crystal, symmetry, case, functional, remark, result
V7Co6, -, "(10-11) film, about 8 Å thick, with Fe for the outermost Co", BEEF-vdW, "doubtful: the cells may differ in a second way, such as a distortion that only some of them made, so their differences needn't come from the stated change", work function 4.47 eV
tetragonal Ti2Pd2In, No. 127, "(100) surface, t_film = 3.7 Å", HSE06, -, work function 3.92 eV
tetragonal SrCuGe, No. 109, "(110) surface, t_film = 7.6 Å", HSE06, -, work function 3.37 eV
Mo2SSe3, -, "tellurium substitutional on selenium (site 2 of 3) in a sheet, 1 in every 18 substituted", HISS+SOC, -, calculated widest gap near the Fermi level 1.970 eV; calculated gap between filled and empty levels 1.970 eV
monoclinic BiSb7S12, No. 6, -, MS1, doubtful: it includes the strain energy of another functional's geometry, formation energy -0.22 eV/atom
orthorhombic In2Al3P2As3, No. 44, "(100) surface, t_film = 8.1 Å", GGA-PBEsol, -, electron affinity 4.20 eV
cubic CeAgCd2, No. 225, "neutral cerium vacancy, cell size N_atoms = 32", GGA-PBEsol, -, density of states within about 0.4 eV of the Fermi level 2.290 states/eV per atom; spin polarisation near the Fermi level 54.39 %; net spin moment of the cell 5.214 μB; largest spin moment on one atom 0.714 μB
NiAu4Sn10, R-3m, "(0001) surface, 19.9 Å film", SOGGA, -, density of states within about 0.2 eV of the Fermi level 0.468 states/eV per atom
monoclinic Ta2NbIn2Se6, No. 5, "lead substitutional on tantalum, 1 in every 6 substituted", MS1, -, density of states within about 0.4 eV of the Fermi level 0.263 states/eV per atom
orthorhombic InGaNAs, No. 26, "oxygen substitutional on nitrogen, 1 in every 8 substituted", r2SCAN+D4, -, substitution energy -2.00 eV
orthorhombic ScNbCo2Sb2, No. 31, "(100) surface, t_film = 10.5 Å", PBEsol+DMFT, -, largest lasting moment of a d shell in the paramagnet 0.159 μB; largest instantaneous moment of a d shell 1.748 μB
monoclinic KInGe2O6, No. 15, "chlorine substitutional on oxygen (site 2 of 3), 1 in every 24 substituted", LDA, doubtful: it includes the strain energy of another functional's geometry, substitution energy 3.02 eV